transition-state theory on optB88-vdW//r²SCAN+rVV10 (no better than guessing on published processes) run on clean Ru(0001) versus NH2/NH3-terminated AlN(0001) (3:1 ratio, all topmost Al atoms capped), initial uptake of bis(ethylcyclopentadienyl)ruthenium after the inhibitor butanal (100 Pa; a full layer wherever it stays), partial pressure of the precursor: 10 Pa (remark: r2SCAN+rVV10 missed its lab check on sticking probabilities; first steps on ideal surfaces, not a film's selectivity; this approach missed its lab check on selectivity; uptake on AlN is rough; uptake on Ru(0001) is rough) finished: log10 of the uptake rate on Ru(0001) over that on AlN (150 °C) = 21.4, log10 of the uptake rate on Ru(0001) over that on AlN (250 °C) = 17.1, log10 of the uptake rate on Ru(0001) over that on AlN (350 °C) = 14.2